Se on Si's site near the interface of pseudomorphic Si0.75Ge0.25 on Si(001), d = 2.0 Å into Si from interface 1, 4 bonded Si neighbours / HSE (remark: one site in one model; this method missed its lab check) / vertical level above valence band of Si0.75Ge0.25 (charge +1 to 0) 0.66 eV / relaxation energy after the vertical transition (charge +1 to 0) 0.02 eV / vertical level above valence band of Si0.75Ge0.25 (charge 0 to +1) 0.62 eV / relaxation energy after the vertical transition (charge 0 to +1) 0.02 eV / mass-weighted displacement ΔQ between the charge states (+1/0) 0.5 amu^½ Å
interstitial H near the interface of HfO2/SiO2 on Si0.75Ge0.25(001) strained to Si, 0.1 Å into the Si0.75Ge0.25 from interface 1, the upper (001) face of Si0.75Ge0.25 against SiO2, bonded to 1 Ge + 1 Si at charge +1, bonded to 1 Si at charge -1 / HSE (remark: one site in one model; this method missed its lab check; includes rebonding) / vertical level above valence band of Si0.75Ge0.25 (charge 0 to -1) 1.19 eV / relaxation energy after the vertical transition (charge 0 to -1) 0.49 eV / mass-weighted displacement ΔQ between the charge states (0/-1) 7.4 amu^½ Å